half-Heusler TiPtGe (F-43m), Pd substituting for Ti, 1 in 8 | DD-RSH-CAM | calculated maximum gap around the Fermi energy 0.719 eV
Pt₃Fe (I4/mmm), (100) face, 3.9 Å slab | N12 | magnetic moment per atom 1.1 Bohr magnetons per atom